When Co3Ni3Cd2C2 (space group P4mm) (+1% biaxial strain in the (110) plane) is calculated with LDA (remark: doubtful), the energy difference ΔE with respect to the unstrained lattice is 2.660 meV atom⁻¹ and the average in-plane stress (σ_xx + σ_yy)/2 (tensile > 0) is 3.817 GPa. We ran rev-vdW-DF2 on PtPdSe3S (space group P2_1) (+1.5% uniaxial strain parallel to [010]) and found that its energy difference ΔE with respect to the unstrained lattice is 1.829 meV atom⁻¹ and its uniaxial stress σ (positive in tension) is 1.817 GPa. We ran CHGNet 0.3.0 (machine-learned potential) on InCu3O2 (space group R-3m) (+2.4% equibiaxial strain in (0001)) and found that its energy difference ΔE with respect to the unstrained lattice is 3.147 meV atom⁻¹ and its average in-plane stress (σ_xx + σ_yy)/2 (tensile > 0) is 1.388 GPa. We ran EAM (force field) on FePtNi2 (space group R-3m) (+1% uniaxial strain parallel to [0001]) and found that its energy difference ΔE with respect to the unstrained lattice is 0.789 meV atom⁻¹ and its uniaxial stress σ (positive in tension) is 2.101 GPa. We ran MACE-MPA-0 (machine-learned potential) on beta-manganese dioxide (-0.5% equibiaxial strain in (100)) and found that its energy difference ΔE with respect to the unstrained lattice is 0.356 meV atom⁻¹ and its average in-plane stress (σ_xx + σ_yy)/2 (tensile > 0) is -1.151 GPa. When Ca2Cd2SbAsI2 (space group Fmm2) ([001], [100] shear strain component = +1.2%) is calculated with PBE, the energy difference ΔE with respect to the unstrained lattice is 0.053 meV atom⁻¹ and the shear stress τ is 0.052 GPa. We ran PET-OMat-S (machine-learned potential) on SnGe2Si3N8 (space group C2/m) (+1.2% uniaxial strain along [100]) and found that its energy difference ΔE with respect to the unstrained lattice is 2.042 meV atom⁻¹ and its uniaxial stress σ (positive in tension) is 5.344 GPa. We ran rev-vdW-DF2 on MoSeTe (space group P-6m2) (+1% biaxial strain in the (0001) plane) and found that its energy difference ΔE with respect to the unstrained lattice is 2.353 meV atom⁻¹ and its average in-plane stress (σ_xx + σ_yy)/2 (tensile > 0) is 1.734 GPa.